Computed values

Crystal; Space group; System; Functional; Remark; Result
diamond cubic elemental silicon; Fd-3m, no. 227; substitutional Sr, atoms exchanged with reservoirs of the pure elements; HSE; not checked against measurements; "defect formation energy ΔHD,q (q = -1, EF = EV) 4.33 eV; defect formation energy ΔHD,q (q = -2, EF = EV) 5.45 eV"
B-Ta2O5; C2/c; interstitial B, in the growth that favours it most, with chemical potentials relative to the elements of -0.82 eV for B; r2SCAN with HSE06 band edges; "a lower state may be missing; not checked against measurements"; "defect formation energy ΔHD,q (q = +3, EF = EV) -9.64 eV; formation energy (EF = Eg/2) -2.53 eV"
cubic yttrium(III) oxide; -; substitutional La on the Y site, site 8a, first shell 6 × O at 2.28 Å on average, in the dopant's best-case growth limit, with La at -7.53 eV and Y at -8.04 eV versus their elemental reference phases; r2SCAN with HSE06 band edges; not checked against measurements; "defect formation energy ΔHD,q (q = 0, EF = EV) 0.29 eV; defect formation energy ΔHD,q (q = -1, EF = EV) 5.58 eV; defect formation energy ΔHD,q (q = -2, EF = EV) 11.43 eV; formation energy (EF = Eg/2) 0.29 eV"
B-niobia; C2/c, no. 15; Ru at an interstitial site, growth conditions chosen to minimise the dopant's formation energy, Ru chemical potential 0 eV referenced to the element; r2SCAN with HSE06 band edges; "a lower state may be missing; an unsure finite-size correction; not checked against measurements"; "defect formation energy ΔHD,q (q = +6, EF = EV) -11.24 eV; defect formation energy ΔHD,q (q = +5, EF = EV) -10.70 eV; defect formation energy ΔHD,q (q = +4, EF = EV) -8.96 eV"
2H-molybdenum(IV) sulfide; P63/mmc, no. 194; substitutional Ni on the Mo site, optimal growth conditions for doping, Ni at -0.71 eV and Mo at -2.27 eV on a chemical-potential scale where the pure elements are 0; r2SCAN+rVV10 with HSE06 band edges; not checked against measurements; "defect formation energy ΔHD,q (q = +1, EF = EV) 3.09 eV; defect formation energy ΔHD,q (q = 0, EF = EV) 3.14 eV"
zinc-blende gallium(III) antimonide; -; substitutional Te on the Sb site, optimal growth conditions for doping, Te at -0.83 eV and Sb at -0.42 eV on a chemical-potential scale where the pure elements are 0; r2SCAN+rVV10 with HSE06 band edges + a hydrogenic model with r2SCAN's band mass; "an unsure finite-size correction; not checked against measurements"; defect formation energy ΔHD,q (q = 0, EF = EV) 0.93 eV
GeAsSe; Pnna, no. 52; Si at an interstitial site, growth conditions chosen to minimise the dopant's formation energy, Si chemical potential -0.51 eV referenced to the element; r2SCAN+rVV10 with HSE06 band edges; "a lower state may be missing; not checked against measurements"; "defect formation energy ΔHD,q (q = +3, EF = EV) 0.94 eV; defect formation energy ΔHD,q (q = +2, EF = EV) 0.92 eV; defect formation energy ΔHD,q (q = +1, EF = EV) 1.60 eV"
zinc-blende InSb; F-43m; interstitial Cu, in the growth that favours it most, with chemical potentials relative to the elements of 0 eV for Cu; r2SCAN+rVV10 with HSE06 band edges; "an unsure finite-size correction; a lower state may be missing; not checked against measurements"; "defect formation energy ΔHD,q (q = +1, EF = EV) 0.81 eV; formation energy (EF = Eg/2) 0.99 eV"
C; Fd-3m; Ca on C's site, in the growth that favours it most, with chemical potentials relative to the elements of -0.85 eV for Ca and 0.12 eV for C; r2SCAN with HSE06 band edges; "not converged with the cell's size; not checked against measurements"; "defect formation energy ΔHD,q (q = +1, EF = EV) 15.39 eV; defect formation energy ΔHD,q (q = 0, EF = EV) 17.10 eV; defect formation energy ΔHD,q (q = -1, EF = EV) 19.62 eV; defect formation energy ΔHD,q (q = -2, EF = EV) 23.58 eV; formation energy (EF = Eg/2) 16.97 eV"
cubic SrTiO3; Pm-3m; Y on Sr's site, in the growth that favours it most, with chemical potentials relative to the elements of -2.81 eV for Y and -2.26 eV for Sr; r2SCAN with HSE06 band edges + a hydrogenic model with r2SCAN's band mass; not checked against measurements; defect formation energy ΔHD,q (q = 0, EF = EV) 0.26 eV
hafnium zirconate (HfZrO4); Cmmm, no. 65; B at an interstitial site, atoms exchanged with reservoirs of the pure elements; HSE; "a lower state may be missing; an unsure finite-size correction; not checked against measurements"; defect formation energy ΔHD,q (q = -5, EF = EV) 28.01 eV
bixbyite dysprosium(III) oxide; -; substitutional S on the O site, atoms exchanged with reservoirs of the pure elements; HSE; "an unsure finite-size correction; the guest's 4f shell is frozen; not checked against measurements"; defect formation energy ΔHD,q (q = +6, EF = EV) -3.35 eV